DFT results

When gaseous BCl2(AsH3)⁺ (singlet, cation of: (arsine)dichloroboron) is calculated with ωB97X-D3(BJ), the B–Cl distance (center to ligand) is 1.700 angstrom, the boron–arsenic distance is 2.070 angstrom, the As-B-Cl bond angle is 116 deg and the ∠Cl–B–Cl is 128 deg.
When the post-reactive complex for IrCl₃ + BH₃ → IrHCl₂ + BH₂Cl (ligand exchange, gas phase) (2S+1 = 3) is calculated with ωB97X-D3(BJ), the d(B–Cl) for the bond formed by the reaction is 1.85 angstrom and the Mayer bond order of the new B–Cl bond made by the reaction is 1.03.
We ran ωB97X-D3(BJ) on the homogeneous gas reaction BCl₃ + SiF₂ → BCl₂SiClF₂ (bond insertion) and found that its product B-Cl distance for the bond that was broken is 3.30 angstrom, its B–Cl Mayer bond order in the product (broken bond) is 0.04, its product B-Si bond length (bond formed by the reaction) is 2.00 angstrom, its MBO of the newly formed B–Si bond in the product is 0.91, its product Si-Cl bond length (bond formed by the reaction) is 2.03 angstrom and its MBO of the newly formed Si–Cl bond in the product is 1.21.
When gaseous BCl2(Me-amd) (Me-amd: N,N'-dimethylacetamidinato) is calculated with PBE0-D3(BJ), the B-Cl bond length (central atom to ligand) is 1.819 angstrom, the shortest B-N bond in the coordination sphere of the central atom is 1.567 angstrom, the d_max(B-N), center to ligand is 1.570 angstrom, the q_IAO of the central B is 0.25 e and the central-atom B charge from Bader charge analysis is 2.13 e.
We ran ωB97X-D3(BJ) on a reaction intermediate of BCl₃ + AlI₃ → BCl₂I + AlClI₂ (ligand exchange, gas phase) (singlet state, old and new bonds both present) and found that its length of the B–Cl bond that is cleaved in the reaction is 1.96 angstrom, its Mayer bond order for the boron–chlorine bond that undergoes cleavage in the reaction is 0.80, its length of the Al–I bond that is cleaved in the reaction is 2.58 angstrom, its Mayer bond order for the aluminum–iodine bond that undergoes cleavage in the reaction is 0.79, its d(B–I) for the bond formed by the reaction is 2.35 angstrom and its Mayer bond order of the new B–I bond made by the reaction is 0.78.
We ran ωB97X-D3(BJ) on a reaction intermediate of MoO₂Cl₂ + BH₃ → MoH(O)₂Cl + BH₂Cl (ligand exchange, gas phase) (singlet state, old and new bonds both present) and found that its d(B–Cl) for the bond formed by the reaction is 1.93 angstrom and its Mayer bond order of the new B–Cl bond made by the reaction is 0.73.
We ran ωB97X-D3(BJ) on an intermediate of the gas-phase ligand exchange TaCl5 + BH3 → TaHCl4 + BH2Cl (singlet, with both the old and the new bonds) and found that its d(B–Cl) for the bond formed by the reaction is 1.95 angstrom and its Mayer bond order of the new B–Cl bond made by the reaction is 0.73.
When the transition state of the gas-phase ligand exchange BCl3 + SiH4 → BHCl2 + SiH3Cl (singlet path) is calculated with ωB97X-D3(BJ), the length of the B-Cl bond being cleaved is 1.92 angstrom, the Mayer bond order of the breaking B–Cl bond is 0.85, the length of the Si-H bond being cleaved is 1.76 angstrom, the Mayer bond order of the breaking Si–H bond is 0.38, the distance between the B and H atoms of the bond being made is 1.27 angstrom and the Mayer bond order between the bond-forming B and H atoms is 0.57.
When an intermediate of the gas-phase ligand exchange TiCpCl3 + BH3 → TiHCpCl2 + BH2Cl (singlet state, old and new bonds both present) is calculated with ωB97X-D3(BJ), the d(B–Cl) for the bond formed by the reaction is 1.91 angstrom and the Mayer bond order of the new B–Cl bond made by the reaction is 0.74.
When gaseous BCl3(NMe3) (name: trichloro(trimethylamine)boron) is calculated with ωB97X-D3(BJ), the B–Cl distance (center to ligand) is 1.836 angstrom, the boron–nitrogen distance is 1.650 angstrom, the ∠Cl–B–Cl is 111 deg and the Cl-B-N bond angle is 108 deg.
We ran ωB97X-D3(BJ) on gaseous BClI2 (name: chlorodiiodoborane) and found that its boron–chlorine distance is 1.731 angstrom, its B–I distance (center to ligand) is 2.103 angstrom, its Cl-B-I bond angle is 120 deg and its ∠I–B–I is 120 deg.
When the gas-phase addition WO2Cl2 + BCl3 → WO(BCl2O)Cl3 is calculated with ωB97X-D3(BJ), the product B-Cl distance for the bond that was broken is 3.41 angstrom, the B–Cl Mayer bond order in the product (broken bond) is 0.00, the product W-Cl bond length (bond formed by the reaction) is 2.29 angstrom, the MBO of the newly formed W–Cl bond in the product is 1.11, the product B-O bond length (bond formed by the reaction) is 1.34 angstrom and the MBO of the newly formed B–O bond in the product is 1.33.
We ran ωB97X-D3(BJ) on gaseous BClBr⁻ (singlet, anion of: bromochloroboron) and found that its boron–chlorine distance is 1.875 angstrom, its boron–bromine distance is 2.131 angstrom and its Br-B-Cl bond angle is 103 deg.
When gaseous BCl(NMe3)⁺ (doublet, cation of: chloro(trimethylamine)boron) is calculated with ωB97X-D3(BJ), the boron–chlorine distance is 1.685 angstrom, the boron–nitrogen distance is 1.533 angstrom and the Cl-B-N bond angle is 124 deg.
When gaseous BCl2(NHMe) is calculated with PBE0-D3(BJ), the B-Cl bond length (central atom to ligand) is 1.762 angstrom, the B-N bond length (central atom to ligand) is 1.383 angstrom, the q_IAO of the central B is 0.24 e and the central-atom B charge from Bader charge analysis is 2.13 e.
We ran ωB97X-D3(BJ) on gaseous BCl2(OMe)⁺ (doublet, cation of: dichloro(methoxy)borane) and found that its B–Cl distance (center to ligand) is 1.784 angstrom, its boron–oxygen distance is 1.280 angstrom, its ∠Cl–B–Cl is 94 deg, its smallest Cl–B–O bond angle is 130 deg and its max. bond angle Cl-B-O is 136 deg.
When the pre-reaction complex of the gas-phase protolysis BCl₃ + (CH₃)₂NNH₂ → BCl₂NHN(CH₃)₂ + HCl (singlet state) is calculated with ωB97X-D3(BJ), the length of the B–Cl bond that is cleaved in the reaction is 1.84 angstrom, the Mayer bond order for the boron–chlorine bond that undergoes cleavage in the reaction is 1.10, the length of the H–N bond that is cleaved in the reaction is 1.02 angstrom, the Mayer bond order for the hydrogen–nitrogen bond that undergoes cleavage in the reaction is 0.96, the d(B–N) for the bond formed by the reaction is 1.66 angstrom and the Mayer bond order of the new B–N bond made by the reaction is 0.79.
We ran ωB97X-D3(BJ) on the metathesis reaction BCl₃ + SiH₂Cl₂ → BHCl₂ + SiHCl₃ in the gas phase and found that its bond length r(B–Cl) (reactant 1, reacting bond) is 1.74 angstrom, its MBO(B–Cl) for the reacting bond in the first reactant is 1.33, its Hirshfeld atomic charge on boron in reactant 1 is 0.16 e, its bond distance d(Si–H) (reactant 2, reacting bond) is 1.47 angstrom, its Mayer bond order (MBO) of the reactive Si–H bond in the second reactant is 0.94 and its Hirshfeld charge at the Si center of the second reactant is 0.35 e.
We ran ωB97X-D3(BJ) on the transition structure for Mo(BCl₂O)Cl₅ formation by gas-phase addition of BCl₃ to MoOCl₄ (S = 0 pathway, step 2 of 2) and found that its length of the B–Cl bond that is cleaved in the reaction is 2.46 angstrom, its Mayer bond order for the boron–chlorine bond that undergoes cleavage in the reaction is 0.26, its d(Mo–Cl) for the bond formed by the reaction is 2.42 angstrom, its Mayer bond order of the new Mo–Cl bond made by the reaction is 0.92, its d(B–O) for the bond formed by the reaction is 1.42 angstrom and its Mayer bond order of the new B–O bond made by the reaction is 0.95.